According to PBEsol, Mo4V2C3 (space group P31m) (remark: without LO-TO splitting) has a top optical phonon of 717 cm-1. At the PET-OMat-S (machine-learned potential) level, Mn2As (space group P4/nmm) (on the lattice of Mn2Sb) (remark: without LO-TO splitting) shows a top optical phonon of 231 cm-1. At the r2SCAN level, Cd<sub>5</sub>SSe<sub>2</sub>Te<sub>2</sub> (space group R3m) (remark: without LO-TO splitting) shows a top optical phonon of 213 cm-1. According to LDA, Mg<sub>4</sub>RhAg (space group P4/mmm) (remark: without LO-TO splitting) has a top optical phonon of 347 cm-1. At the HSE06+D3(BJ) level, V<sub>3</sub>S<sub>2</sub> (space group I4/mmm) (remark: doubtful: this method may have relaxed the cell to another structure than the given one; without LO-TO splitting) shows a top optical phonon of 439 cm-1. According to WC, NaLiAu2F8 (space group C2/m) (remark: without LO-TO splitting) has a top optical phonon of 584 cm-1. According to r2SCAN, Ag<sub>2</sub>GeSeTe<sub>2</sub> (space group Cmc2<sub>1</sub>) (remark: without LO-TO splitting) has a top optical phonon of 239 cm-1. According to PET-OMAD-S (machine-learned potential), Ga2AlPBi2 (space group Imm2) (remark: without LO-TO splitting) has a top optical phonon of 359 cm-1. According to MACE-MPA-0 (machine-learned potential), Ag<sub>4</sub>S<sub>3</sub> (space group I4<sub>1</sub>/amd) (remark: without LO-TO splitting) has a top optical phonon of 333 cm-1. At the PBEsol level, NaBiHf<sub>2</sub>O<sub>6</sub> (space group Imm2) (+1% uniaxial deformation along [001]) (remark: without LO-TO splitting) shows a top optical phonon of 783 cm-1. At the WC level, LiLaO<sub>2</sub> (space group R-3m) (remark: without LO-TO splitting) shows a top optical phonon of 774 cm-1. At the r2SCAN level, CuAgHgSnSe<sub>2</sub>Te<sub>2</sub> (space group C2) (under biaxial strain of +1.6% in the (010) plane) (remark: without LO-TO splitting) shows a top optical phonon of 200 cm-1.